First-principles data

Sc$_{2}$GeSb$_{2}$Te$_{7}$ [P$\bar{3}$m1] by rVV10 => minimum optical phonon frequency ω$_{min}$ at the Γ point (imaginary modes negative) 14.63 cm^-1
LiCaCO3F [P-6m2] by SevenNet-0 (machine-learned potential) => volume per atom 13.4 A^3/atom
Sc$_{2}$O$_{3}$ [Pbcn] by r2SCAN+SOC => calculated VBM–CBM gap 4.14 eV; vs experimental value: Sc2O3 (Ia-3): band gap 5.7 eV
Sr$_{2}$TeH$_{2}$ [I4/mmm] by r²SCAN => volume per atom 22.7 A^3/atom
Ca$_{2}$ScAuO$_{6}$ [Fm$\bar{3}$m] by vdW-DF3-opt1 (remark: doubtful) => average electron effective mass 0.50 m_0
Be2Hg2STe3 [Pmm2], -2% biaxial strain in the (001) plane by r2SCAN0 => calculated direct band gap 1.821 eV
Ba2SeH2 [I4/mmm], -1% biaxial strain in the (100) plane by r²SCAN => strain energy 1.302 meV per atom, mean in-plane stress (negative in compression) -0.866 GPa
Cs$_{2}$KRbCa$_{4}$Sb$_{4}$ [I4mm], under uniaxial strain of -1.5% in the [100] direction by r2SCAN+D4 => calculated VBM–CBM gap 1.92 eV
Sr2CaMg6N6 [P-31m] by GGA-PBEsol => volume per atom 13.9 A^3/atom
KBi2NbO6 [C2/m] by r²SCAN => formation energy -1.98 eV atom⁻¹
α-PbO2-type MgF$_{2}$ by r²SCAN => volumetric mass density 3.258 g/cc, nearest-neighbor distance averaged over all atoms 1.958 Å, unit-cell edge length a 4.564 Å, lattice parameter b 5.534 Å, cell length c 5.028 Å, minimum pair distance r$_{min}$ around Mg sites 1.958 Å; vs experimental value: MgF2 (P42/mnm): density 3.17 g/cm³ (ceramic, hot-pressed)
PtNiSi$_{2}$ [Pmc2$_{1}$] by GGA-PBEsol => electron-phonon mass enhancement parameter λ 0.257, electron mean free path λ (300 K) 10.75 nm